HSE06 run on N vacancy in the near-interface region of a SiO2/Si3N4 heterostructure, d_int = 0.7 Å (in a-Si3N4, from interface #1) (remark: one site in one model; shallow levels aren't counted; the defect moves or rebonds away from this site) finished: stable charge with the Fermi level at the VBM of amorphous Si3N4 = 1 e, stable charge with the Fermi level at the CBM of amorphous Si3N4 = -1 e